r2SCAN predicts that Nb2Ni3B2 (space group Cmmm, No. 65) has a shortest B–B bond length of 1.78 Å, a nearest-neighbour Ni–B distance of 2.24 Å, a shortest Ni–Ni bond length of 2.37 Å and a nearest-neighbour Nb–B distance of 2.39 Å. r2SCAN predicts that Sc3Rh3Ge2Si (space group P-62m, No. 189) has a nearest-neighbour Rh–Si distance of 2.46 Å, a nearest-neighbour Rh–Ge distance of 2.60 Å and a nearest-neighbour Sc–Ge distance of 2.75 Å. r2SCAN predicts that Sc6Co2Ge (space group Immm, No. 71) has a shortest Co–Co bond length of 2.17 Å, a nearest-neighbour Sc–Co distance of 2.47 Å and a nearest-neighbour Sc–Ge distance of 2.79 Å. r2SCAN gives ordered Hf0.25Ti0.75Si (space group Pm, No. 6) a shortest Si–Si bond length of 2.40 Å, a nearest-neighbour Ti–Si distance of 2.56 Å and a nearest-neighbour Hf–Si distance of 2.62 Å.